formula	space group	system	method	m*_DOS,h (HSE06 bands) [m_e]
BaBiHgNa	F-43m	carriers: holes	PBEsol, with HSE06's band energies	1.98